First-principles data

CH₂CH₂I* → C₂H₄* + I* on Ir(111) by harmonic transition-state theory on r2SCAN+rVV10//rev-vdW-DF2 (remark: the same calculation in rev-vdW-DF2 missed its lab check on barriers) → base-10 logarithm of the forward reaction rate constant in s⁻¹ at 200 °C 13.0, base-10 logarithm of the forward reaction rate constant in s⁻¹ at 300 °C 13.1, base-10 logarithm of the forward reaction rate constant in s⁻¹ at 400 °C 13.1, log10 of the backward rate constant in site⁻¹ s⁻¹ at 300 °C and unit coverages -0.9
Pbcn Hf₀.₅Zr₀.₅O₂ (011) slab in vacuum (7 cation layers), indices based on a 4.9 × 5.7 × 5.2 Å unit cell, layered Hf/Zr ordering, bare surfaces by r2SCAN+rVV10 (remark: not checked against measurements; the k-mesh can miss a band edge) → electron affinity (E_vac − bulk EC), higher-E_vac face 2.74 eV, χ (bulk CBM, lower-E_vac side) 2.50 eV
hydroxylated monoclinic HfO₂(001) surface (7.6 bridging OH/nm²), N atom (in C6H16HfN2; bonded to 2 C and Hf, and to Hf of the surface) of the adsorbed product of the step O-H* + O-Hf(NEtMe)3* → (O)2Hf(NEtMe)2* + HNEtMe (earlier: Hf(NEtMe)4 binds at O-H and loses NEtMe as HNEtMe), surface coverage 0.95 nm⁻² by r2SCAN+rVV10 (remark: the product may have lower forms) → min. N-C bond distance 1.46 Å, maximum bond distance r_max(N–C) 1.49 Å, d_N-Hf 2.22 Å, bond length between adsorbate N and surface Hf 2.35 Å, z − z(top heavy atom of the adsorbate-free surface) 1.2 Å
diamond cubic elemental silicon, K interstitial, in the lowest-energy configuration along its migration path by PBEsol (remark: the same calculation in r2SCAN missed its lab check) → relaxation volume ΔV_rel of the +1 charge state, Fermi energy at the valence band edge 25.8 Å3, relaxation volume in charge state +1 with the Fermi level at the conduction band minimum 22.8 Å3
Si₂Cl₆ adsorbate on a clean NiAl(110) substrate, coverage 1.08 per nm², reacted: split into Si2Cl5 (on Ni) and Cl (on Al and Ni), 1 Si-Cl bond opened by vdW-DF2 (remark: the same calculation in r2SCAN+rVV10 missed its lab check; other products may be lower) → reactive adsorption energy relative to the gas-phase molecule (negative = exothermic) -0.98 eV
H loss from CHNH₂* to give CHNH* and H* on Si-terminated C49-TiSi₂(021) (a axis shortest, b axis longest) by harmonic transition-state theory on optB88-vdW//rev-vdW-DF2 (remark: the same calculation in rev-vdW-DF2 missed its lab check on barriers; the surface itself rearranges) → base-10 logarithm of the forward reaction rate constant in s⁻¹ at 200 °C 5.5, base-10 logarithm of the forward reaction rate constant in s⁻¹ at 300 °C 6.8, base-10 logarithm of the forward reaction rate constant in s⁻¹ at 400 °C 7.7, log10 of the backward rate constant in site⁻¹ s⁻¹ at 300 °C and unit coverages 2.7
gaseous RuO(chd)(CO)2, chd: 1,3-cyclohexadiene by ωB97X-D3(BJ) (remark: a species has a lower, rearranged form) → total dipole moment 3.96 D
dissociative electron capture by gaseous Ge(OH)₄ to form the Ge(OH)₃⁻ anion and neutral OH by r2SCAN-D4//ωB97X-D3(BJ) (remark: not checked against measurements) → thermodynamic threshold energy at 0 K 1.90 eV
diamond-cubic germanium (Fd3̄m), O interstitial neighboring a substitutional P dopant, ground-state configuration in each charge state by r2SCAN → relaxation volume ΔV_rel of the +1 charge state, Fermi energy at the valence band edge 10.4 Å3, relaxation volume in charge state +1 with the Fermi level at the conduction band minimum 17.9 Å3, biaxial strain coefficient of the defect formation energy ((001) plane, tensile positive), lowest value over all orientations, charge state +1, Fermi energy at the valence-band edge -67 meV/%, (dE_f/dε_∥)_max over orientations, (001) biaxial strain, tension positive, q = +1, EF = E_VBM -58 meV/%, lowest slope of formation energy vs. tensile strain among defect orientations, uniaxial stress along [110], charge +1, Fermi level at the valence band maximum -80 meV/%, max ∂E_form/∂ε for [110] uniaxial stress, tension positive, maximum taken over orientations, charge state q = +1, εF = VBM 15 meV/%
amorphous Al2O3 with 7.2 OH per nm², C atom (bonded to 3 H and C; one of 3 alike) of intact adsorbed GaEt3, coverage 0.90 per nm² by PBEsol ΔSCF on r2SCAN+rVV10 geometries (remark: not checked against measurements; one small patch, and a learned potential made the glass; the surface is metastable, as it has a lower form) → C 1s XPS chemical shift vs. C bonded to 3 H and one C in gaseous TEGa -1.12 eV
low-density amorphous InGaZnO₄ (5.53 g/cm³), In atom (neighbours O at 2.04, 2.06, 2.13, 2.20 and 2.23 Å; nearest metal Ga at 2.86 Å; 3.81 Å from the defect) at an O vacancy (charge +1; the missing O was bonded to 2 In and 2 Ga; nearest metals Ga at 1.9 Å, In at 2.1 Å, Ga at 2.5 Å, In at 2.6 Å and Ga at 3.4 Å) by r2SCAN (remark: not checked against measurements; a learned potential made the glass; this method's Ga and In couplings were 30 to 70% too small in two measured radicals; the isotropic part lacks core polarization; this form is never the stable one in HSE06) → ¹¹⁵In Fermi contact hyperfine coupling 54.4 MHz, ¹¹⁵In hyperfine coupling tensor principal component (smallest in magnitude) 53.5 MHz, intermediate-magnitude principal value of the ¹¹⁵In hyperfine tensor 53.8 MHz, largest-magnitude principal value of the ¹¹⁵In hyperfine tensor 55.9 MHz
CH₃N(CH)CH₂* → CH₃N(CH)CH* + H* on Mo(110) by r2SCAN+rVV10//rev-vdW-DF2 (remark: not checked against measurements) → reaction energy for separately adsorbed reactants and products -0.41 eV
the reactant complex of the gas-phase protolysis Co(acac)2 + HCOOH → Co(HCOO)(acac) + Hacac, quartet; Hacac: acetylacetone (enol), acac: acetylacetonate by PBE0-D3(BJ)//ωB97X-D3(BJ) (remark: not checked against measurements) → H − H(separated reactants) at 298 K -48.0 kJ/mol
4H-carborundum, Si-site Mn, 2a site, CN = 4 (C), d_avg = 1.88 Å by HSE06 → minimum Mn–C interatomic distance in charge state +1 1.91 Å, Mn displacement from the ideal lattice site, charge state +1 0.02 Å, minimum Mn–C interatomic distance in charge state 0 1.96 Å, Mn displacement from the ideal lattice site, charge state 0 0.05 Å, minimum Mn–C interatomic distance in charge state -1 2.00 Å, Mn displacement from the ideal lattice site, charge state -1 0.04 Å
bare CoSi2(111), ending in a Si-Co-Si trilayer, surface Si atom (bonded to H, 3 Co and 3 Si; level with the adsorbate-free surface's top heavy atom) beside reacted SiHMe3 (split into C3H9Si (on Co) and H (on Co and Si)), coverage 0.91 per nm² by r2SCAN ΔSCF on r2SCAN+rVV10 geometries (remark: its lab check passed, but had no case like this; other products may be lower) → BE(Si 2p3/2) relative to the Fermi edge with single-line experimental calibration 99.06 eV, Si 2p3/2 BE shift from the substrate signal -0.32 eV, initial-state part of BE(Si 2p3/2) − BE(substrate Si 2p3/2) -0.14 eV, final-state relaxation term in BE(Si 2p3/2) − BE(substrate Si 2p3/2) -0.18 eV
monoclinic ZrO2 (P21/c), C on O's site next to interstitial H, charge +3, at a 3-fold site of O, C1 symmetry by RPBE at r2SCAN's lattice → C–H bond length at the defect 1.093 Å
trimethylsilylated α-cristobalite SiO₂(101) (2.4 OSiMe3/nm², 2.4 OH/nm²), Cl atom (bonded to B; one of 3 alike) of intact adsorbed BCl3, surface coverage 0.61 nm⁻² by PBEsol ΔSCF on r2SCAN+rVV10 geometries (remark: not checked against measurements; one of several forms of this termination; at best metastable, as a reacted form is lower) → chemical shift ΔEb of the chlorine 2p3/2 binding energy relative to chlorine bonded to boron in BCl₃ vapour -2.61 eV
dissociation of adsorbed CO into C* and O* on Ru(101̄1) by harmonic transition-state theory on r2SCAN+rVV10//rev-vdW-DF2 (remark: the same calculation in rev-vdW-DF2 missed its lab check on barriers) → base-10 logarithm of the forward reaction rate constant in s⁻¹ at 200 °C -3.2, base-10 logarithm of the forward reaction rate constant in s⁻¹ at 300 °C -0.5, base-10 logarithm of the forward reaction rate constant in s⁻¹ at 400 °C 1.4, log10 of the backward rate constant in site⁻¹ s⁻¹ at 300 °C and unit coverages -8.1, log10 of the reactive uptake coefficient per gas-surface collision at T = 300 °C 0.0
antiparallel bilayer of MoS2 sliding from AbA BaB to AbA CbC stacking, registry given bottom first, anions in caps by r2SCAN+rVV10 → in-plane lattice constant held at the single-layer value 3.171 Å
reaction SnCl₄(PH₃)(g) + e⁻ → SnCl₄⁻(g) + PH₃⁺(g) + e⁻ by PBE0-D3(BJ)//ωB97X-D3(BJ) (remark: not checked against measurements) → thermodynamic threshold energy at 0 K 7.38 eV
gaseous SnCl2(OSiMe3), name: dichloro(trimethylsiloxo)tin by ωB97M-V//ωB97X-D3(BJ) (remark: not checked against measurements) → adiabatic ionization energy (rearranged cation) 6.69 eV
amorphous mixed oxide of indium, gallium and zinc in the atomic proportions 2:1:2, O atom (bonded to 2 In and 2 Zn; 3.44 Å from the defect) at interstitial H (charge -1; as a hydroxyl; nearest metals In at 2.6 Å, Zn at 2.7 Å, In at 2.7 Å, In at 2.7 Å and In at 2.8 Å) by LAK on r2SCAN geometries (remark: such values missed their lab check; a learned potential made the glass; it may ionize in a larger cell; metals trap two of the electrons, and in HSE06 such forms are almost never as stable as charge +1; includes a lasting rearrangement of the glass) → ¹⁷O quadrupolar coupling constant C_Q -1.54 MHz
amorphous mixed oxide of indium, gallium and zinc in the atomic proportions 1:3:2, Ga atom (with a share of the trapped electrons; neighbours O at 1.83, 1.88 and 1.95 Å; nearest metal Ga at 2.87 Å; 1.61 Å from the defect) at an O vacancy (charge 0; the missing O was bonded to 2 Ga and 1 Zn; nearest metals Ga at 1.6 Å, Ga at 1.7 Å, Zn at 1.8 Å, Ga at 3.7 Å and Zn at 3.9 Å) by HSE06 on r2SCAN geometries (remark: such values missed their lab check; a learned potential made the glass) → gallium-71 quadrupolar coupling C_Q 15.0 MHz, ηQ 0.74
the aqueous cleavage of the B-N bond of B(OH)2-NHB(NH2)2 (a cluster model of boron nitride) by water (helped by H3PO4), 3 further explicit waters, etchant at 1 mol/L, associative path by ωB97M-V/SMD//B3LYP-D4 (remark: this method missed its lab check) → electronic complexation energy (reactant complex minus separated reactants) -77.9 kJ/mol, TS1 electronic energy relative to the free reactants (B-O bond forms) -34.1 kJ/mol, relative electronic energy of the first intermediate (adduct, separated reactants = 0) -53.1 kJ/mol, electronic energy ΔE of the second TS (transfer of H) measured from the separated reactants -46.0 kJ/mol, ΔE_elec of INT2 (adduct) vs. separated reactants -65.4 kJ/mol, ΔEel of the B–N bond-breaking transition state TS3 vs. separated reactants -55.5 kJ/mol